## interstitial silicon just below the palladium (111) surface, most stable subsurface site at depths of 2.15 to 4.3 Å, 1.7 Si per nm²
rev-vdW-DF2 results
remark: metastable, as a structure with a displaced host atom lies lower
vibrational frequency of Si in the fixed host (lowest of three modes): 398 cm⁻¹
vibrational frequency of Si in the fixed host (middle of three modes): 398 cm⁻¹
vibrational frequency of Si in the fixed host (highest of three modes): 457 cm⁻¹